Computed values

| Crystal | Symmetry | Functional | Remark | Formation energy [eV per atom] |
|---|---|---|---|---|
| GaCsCl$_3$ | P-1, no. 2 | GGA-PBEsol | - | -1.6 |
| AuCaAs | P-6m2, no. 187 | BEEF-vdW | doubtful: it includes the strain energy of another functional's geometry | -0.8 |